Simulation summary

Calculations on MgCu2GeTe4 (I-42m) (at 2 GPa) with DFT (r2SCAN) yield a volume of 27 A^3/atom. With DFT (r2SCAN), we obtain for monoclinic CdSiGeO$_{5}$ (C2/c, #15) a volume of 11 A^3/atom. With hybrid DFT (HSE06), we obtain for ReO3-type CaHfF$_{6}$ a volume of 19 A^3/atom. With PET-OMAD-S (machine-learned potential), we obtain for rhombohedral Nb$_{2}$W$_{2}$C$_{3}$ (R3m, #160) a volume of 12 A^3/atom. Calculations on rhombohedral CsNa$_{2}$LaBr$_{6}$ (R3, #146) with DFT (PBEsol) yield a volume of 35 A^3/atom. With MS1, we obtain for cubic HfS (F$\bar{4}$3m, #216) a volume of 23 A^3/atom. With hybrid DFT (HSE06), we obtain for rhombohedral ordered Sn$_{0.5}$Ge$_{0.2}$Si$_{0.3}$ (R3m, #160) a volume of 28 A^3/atom. Calculations on hexagonal AuCrO$_{2}$ (P6$_{3}$/mmc, #194) with LAK (remark: not the ground state) yield a volume of 13 A^3/atom.